Calculated properties

[HSE06 on r2SCAN geometries] amorphous InGaZnO4 of low density (5.53 g/cm³), O atom (bonded to 1 In and 3 Zn; 2.91 Å from the defect) at interstitial H (charge -1; as H on metal; nearest metals Zn at 1.7 Å, Ga at 1.8 Å, Zn at 2.2 Å, Ga at 2.9 Å and Ga at 3.1 Å) (remark: such values missed their lab check; a learned potential made the glass; usually not the lowest form at this charge; the sign means little, as η is near 1): ¹⁷O quadrupolar coupling constant C_Q = -1.81 MHz